Computed values

With DFT (PBE), we obtain for Mg2CdZn5Te8 (space group R3m) a formation energy per atom of -0.55 eV atom⁻¹. With SevenNet-0 (machine-learned potential), we obtain for Fe2Co3Ag3 (space group P4mm) (+1.2% uniaxial strain along [100]) a volume of 13.6 Å³/atom. With GLLB-SC, we obtain for Al2Se3 (space group R3) ((0001)-plane biaxial strain: +2.25%) an orientationally averaged effective hole mass (harmonic average) of 1.609 m₀. With DFT (PBE), we obtain for GeSnSSe (space group P4/mmm) a lowest zone-center optical phonon frequency (negative if imaginary) of -163.5 1/cm. Calculations on TiSi4C5 (space group I-4m2) with DFT (PBE) yield an orientationally averaged effective hole mass (harmonic average) of 0.624 m₀, a Hill-averaged shear modulus G_H of 108.7 GPa, a VRH-averaged elastic modulus E of 275.8 GPa, a second-order elastic constant C11 of 433.2 GPa and a second-order elastic constant C12 of 32.23 GPa. With MACE-MPA-0 (machine-learned potential), we obtain for Pt2NBr (space group P-4m2) (remark: doubtful: it relaxed to a cell whose proportions differ from the given one's by over 8%; without LO-TO splitting) an ω_max(Γ) of 445 1/cm. Calculations on CdHgSe2 (space group Pmn21) with Stillinger-Weber (force field) yield a Hill-averaged shear modulus G_H of 24.65 GPa, a VRH-averaged elastic modulus E of 63.96 GPa, a ν (Hill average) of 0.297, a polycrystalline longitudinal sound velocity of 3.493 km s⁻¹, a polycrystalline transverse sound velocity of 1.876 km s⁻¹ and a Debye temperature derived from elastic moduli of 205.6 K. With rev-vdW-DF2, we obtain for SnGeO2 (space group P4/nmm) (-1.5% biaxial strain in the (001) plane) a volume of 15.7 Å³/atom. Calculations on PbGeSiO6 (space group P2) (lattice fixed to that of SnGeSiO6) with optB88-vdW (remark: doubtful) yield an orientationally averaged effective hole mass (harmonic average) of 4.005 m₀. Calculations on CoPt3Al6 (space group P3m1) with DFT (r2SCAN) yield a D(E) averaged from about 0.2 eV below to about 0.2 eV above E_F of 0.301 states/eV per atom. Calculations on hexagonal Laves phase NbFe2 ((0001)-plane biaxial strain: +2%) with PET-OMat-S (machine-learned potential) yield a volume of 13.4 Å³/atom. Calculations on VSnS4 (space group Imma) with DFT (PBEsol) yield a volume of 20.9 Å³/atom.